[DFT (LDA)] polar orthorhombic (Pca21) ZrO2 with Gd on 6.25% of the cation sites, Sc on 6.25% of the cation sites and compensating vacancies on 3.12% of the O sites, stress-free, one quasi-random Zr28Gd2Sc2O62 cell, uniform polarization reversal with oxygen crossing the cation planes, through Pbcm (remark: not checked against measurements; a more distorted form of the stress-free polar phase is lower): activation barrier for ferroelectric switching = 136.5 meV per formula unit, reaction energy of polarization switching, E_final − E_initial, without dopant rearrangement = -4.0 meV per formula unit, Psp (half the switching charge along c) = 71.4 μC cm⁻²
[binary-encounter-Bethe (BEB) theory on Hartree-Fock orbitals with an ωB97M-V threshold] gaseous Ga(tBu)2, name: bis(tert-butyl)gallium (remark: not checked against measurements): total EI cross section (50 eV) = 23.5 Å², total EI cross section (70 eV) = 24.8 Å², total EI cross section (100 eV) = 24.1 Å², total EI cross section (200 eV) = 19.1 Å², total EI cross section (500 eV) = 11.3 Å², total EI cross section (1000 eV) = 6.92 Å²
[DFT (r2SCAN)] amorphous 1:1:4 indium-gallium-zinc oxide, Zn atom (bonded to 3 O; to 4 O without the defect; 2.54 Å from the defect) at an O vacancy holding one H (charge -1; as H on metal; the missing O was bonded to 1 Ga and 2 Zn; nearest metals Ga at 1.9 Å, Zn at 2.0 Å, Zn at 2.5 Å, Zn at 3.5 Å and Zn at 3.6 Å) (remark: such values missed their lab check; a learned potential made the glass; metals trap two of the electrons, and in HSE06 such forms are almost never as stable as charge +1; includes a lasting rearrangement of the glass): ⁶⁷Zn C_Q = 49.6 MHz, asymmetry parameter of the nuclear quadrupole interaction = 0.51
[harmonic transition-state theory on optB88-vdW//rev-vdW-DF2] splitting of chemisorbed SiBr2 into adsorbed SiBr and a bromine adatom on Si-terminated MoSi2(112) with the tetragonal structure (remark: the same calculation in rev-vdW-DF2 missed its lab check on barriers; the surface itself rearranges): log10 of the reverse rate coefficient in s⁻¹ per surface site at 300 °C, for unit coverages of the reacting species = 8.4
[DD-PBE0 on HSE06 geometries] beta-gallium oxide (#12), pair made of aluminum at the gallium position and a vacant gallium site (Al_{Ga}–Va_{Ga}), charge -1, spin 1, on the Ga site with 4 O at a mean 1.84 Å and the Ga site with 4 O at a mean 1.84 Å, about C2h symmetry, nucleus: Ga with 4 O at 1.82 to 1.88 Å, 3.23 Å from the atom with the most spin, mean of 4 alike: ⁶⁹Ga quadrupolar coupling constant CQ = 15.4 MHz, spin-up minus spin-down electron count in the atom's Voronoi cell = -0.001 electrons
[HSE06 on r²SCAN+rVV10 geometries] free-standing (110) slab of tetragonal (P42/nmc) HfO2 with 6 cation layers, indexed on a 3.6 × 3.6 × 5.2 Å cell, with 2 HF taken up on each face per 26 Å² cell (remark: not checked against measurements; it may have no barrier to the lower form; only metastable): specific surface energy (mean of both faces, relative to the crystal and free HF at 0 K) = -0.96 J m-2, relative energy (references: bulk monoclinic P21/c and free HF, 0 K) = -104.8 meV per cation
[transition-state theory on ωB97M-V//PBE0-D3(BJ)] gas-phase reaction GaMe2(OEt) → GaMe2(OH) + C2H4 (remark: not checked against measurements): log10 of the first-order rate coefficient at the high-pressure limit, in s⁻¹, at 200 °C = -15.3, log10 of the first-order rate coefficient at the high-pressure limit, in s⁻¹, at 300 °C = -10.2, log10 of the first-order rate coefficient at the high-pressure limit, in s⁻¹, at 400 °C = -6.6
[harmonic transition-state theory on optB88-vdW//rev-vdW-DF2] AlH2I* → AlHI* + H* on Cu(111) (remark: the same calculation in rev-vdW-DF2 missed its lab check on barriers): log₁₀ of the forward rate constant kf (s⁻¹) at 200 °C = 12.3, log₁₀ of the forward rate constant kf (s⁻¹) at 300 °C = 12.5, log₁₀ of the forward rate constant kf (s⁻¹) at 400 °C = 12.6, log10 of the reaction probability per gas-surface collision at 300 °C = 0.0
[transition-state theory on optB88-vdW//r²SCAN+rVV10] Mo(110) (clean surface), bis(cyclopentadienyl)dihydridomolybdenum adsorbed on a full inhibitor layer of (dimethylamino)trimethylsilane (bound by SiMe3(NMe2) → SiC5H14N* + ½ H2; 2.0 per nm²), less one molecule per cell,, 1.54 nm² cell, gas at 10 Pa (remark: not checked against measurements; with estimated vibrations): log10 of the equilibrium fractional coverage by the intact molecule at 250 °C, ignoring reactions = 0.0
[r²SCAN+rVV10] adsorbate-free Si(100) with buckled Si-Si dimers in a p(2×2) arrangement, surface Si atom (bonded to 3 Si, and to Si of the adsorbate; 0.2 Å below the adsorbate-free surface's top heavy atom) beside the adsorbed product of the step SiMe3(NMe2) → SiMe3* + NMe2*, coverage 0.85 per nm² (remark: the product may have lower forms): shortest Si–Si bond length = 2.36 Å, maximum Si–Si bond length = 2.44 Å, silicon–silicon bond length to the adsorbed species = 2.36 Å
[DFT (r2SCAN)] rock-salt AlN doped with 8.33 at.% La (cation basis), stress-free, one quasi-random Al44La4N48 cell (remark: the same calculation in r2SCAN+rVV10 missed its lab check): total energy difference with respect to the wurtzite phase = 481.3 meV per formula unit
[HSE06 on r²SCAN geometries] amorphous In-Ga oxide (In:Ga = 1:5), O atom (bonded to 3 Ga; 3.06 Å from the defect) at an O vacancy holding one H (charge +1; as H on metal; the missing O was bonded to 3 Ga; nearest metals Ga at 1.9 Å, Ga at 2.1 Å, Ga at 2.3 Å, In at 3.0 Å and Ga at 3.4 Å) (remark: such values missed their lab check; a learned potential made the glass): ¹⁷O quadrupolar coupling constant C_Q = 7.58 MHz
[harmonic transition-state theory on optB88-vdW//rev-vdW-DF2] the reaction Mo(N(CH3)2)4* → Mo(N(CH3)2)3* + N(CH3)2* on Si-terminated Mo3Si(110) (remark: the same calculation in rev-vdW-DF2 missed its lab check on barriers; no saddle was found on the path): log10 of the reverse rate coefficient in s⁻¹ per surface site at 300 °C, for unit coverages of the reacting species = -11.3, log10 of the reaction probability per gas-surface collision at 300 °C = 0.0
[hybrid DFT (HSE06)] interstitial O near the interface of amorphous HfO2 on amorphous InGaZn4O7, 1.2 Å into the amorphous HfO2 from interface 1, bonded to 2 O at charge +2, bonded to 2 Hf + 1 Zn at charge -2 (remark: one site in one model; the defect moves or rebonds away from this site; this method missed its lab check): Fermi-contact term A_iso for O-17, atom of highest spin density, q = -1 = -65.9 MHz
[r²SCAN on r²SCAN+rVV10 geometries] pristine CoSi2(111) terminated by a complete Si–Co–Si triple layer, surface Co atom (bonded to 7 Si, and to Hf of the adsorbate; 0.6 Å below the adsorbate-free surface's top heavy atom; one of 3 alike) beside intact adsorbed Hf(NEtMe)4, coverage 0.91 per nm²: initial-state Bader charge of Co (no core hole) = -1.14 e, final-state partial charge on Co from Bader analysis, including the charge of the core hole = -0.85 e
[PBE0-D3(BJ)//ωB97X-D3(BJ)] gaseous TeMe(CF3), name: methyl(trifluoromethyl)tellurium (remark: not checked against measurements): vertical ionization potential = 8.68 eV, adiabatic ionization potential = 8.52 eV, adiabatic EA = 0.47 eV, anion vertical detachment energy = 1.64 eV
[r²SCAN-D4//PBE0-D3(BJ)] the gas-phase reaction SiH3Cl + HF → SiH3F + HCl (remark: not checked against measurements; the barrier from the reactants' complex may be much higher): single-step enthalpy of the transition state relative to separated reactants at 298 K = 90.9 kJ mol⁻¹
[HSE06 (relaxed in HSE06)] an O vacancy in amorphous In-Ga-Zn oxide (In:Ga:Zn = 3:1:1), Fermi level at the conduction band minimum, against ½O2 (remark: a learned potential made the glass; not checked against measurements): σEf at the most stable site, over samples, q = +2 = 0.36 eV, σEf at the most stable site, over samples, q = 0 = 0.14 eV
[ωB97M-V/SMD//B3LYP-D4] first intermediate in the aqueous cleavage of the Si-O bond of SiF3-OSi(CH3)3 (a cluster model of a silylated oxide or low-k film) by H3PO4, 3 further explicit waters, etchant at 1 mol/L, associative path; at this point: adduct: Si–O(leaving group) Wiberg bond index = 0.72, IAO charge on the central Si atom = 2.00 e, IAO partial charge of the leaving oxygen atom = -1.00 e
[PBEsol on r²SCAN+rVV10 geometries] La_Hf + V_O complex at the (110)-plane 180° domain wall in Pca2₁ orthorhombic Hf0.5Zr0.5O2, with the tetragonal pattern reversed and the polar layers in register, cations ordered in planes that alternate along c, charge +1, defect at (0, 0, 0) and (0.25, -0.25, 0.25) of the non-polar parent's cell, 3-fold O site, one defect per 74 Å² of wall (remark: not checked against measurements; the defect changes its form as the wall passes; uncorrected for its images' field, which can attract the wall): absolute energy difference between the two domains = 0.000 eV
[ωB97M-V/SMD//B3LYP-D4] aqueous-phase reaction between S(O)2(OH)(OOH) and Si2H6 forming H2SO4 and SiH3(OSiH3), undissociated molecules at 1 mol/L in pure water, no explicit solvent (remark: checked against only a few measurements): change in Gibbs energy on reaction at 25 °C = -524.9 kJ mol⁻¹, ΔE_elec of reaction = -529.1 kJ mol⁻¹
[hybrid DFT (HSE06)] gallium nitride, pair made of fluorine at the nitrogen position and lithium at the gallium position (F_{N}–Li_{Ga}), in its lowest form at each charge (remark: not checked against measurements): defect relaxation volume for q = 0 = 4.1 Å³, rate of change of formation energy with (001) in-plane biaxial tensile strain at charge 0 = -88 meV/%, dE_f/dε for uniaxial stress ∥ [100] (ε > 0 in tension, q = 0, min. over orientations) = -31 meV/%, highest slope of formation energy vs. tensile strain among defect orientations, uniaxial stress along [100], charge 0 = -29 meV/%
[HSE06 ΔSCF on r²SCAN geometries] germanium, pair made of arsenic at a substitutional site and gallium at a substitutional site (As_{Ge}–Ga_{Ge}), at the measured lattice, charge 0, atom: Ga with 3 Ge at 2.42 Å and 1 As at 2.50 Å, part of the defect (remark: such values missed their lab check, which had only other elements; one k-point can split like atoms by about 0.3 eV): Ga 2p core-level binding energy shift relative to substitutional Ga on the Ge site in charge state -1 = 0.54 eV
[rev-vdW-DF2] Si2H6* → 2 SiH3* on Cl-precovered Rh(111) (4.0 Cl/nm²), 1.01 nm² cell (remark: not checked against measurements; it may split as it lands; an adsorbed state may be short-lived): ΔrE for separately adsorbed species = -3.34 eV